Computed values

| Formula | Method | Ta-H distance in the transition state (breaking bond) [Å] | Magnitude of the transition state's imaginary frequency (rigid slab) [cm-1] | Net Bader charge on the adsorbate in the transition state [e] | Zero-point correction to the forward barrier [eV] |
|---|---|---|---|---|---|
| TaH(a) → Ta(a) + H(a) dissociation step on the Si-terminated TaSi2(10-12) facet | rev-vdW-DF2 | 2.72 | 305 | 0.00 | -0.04 |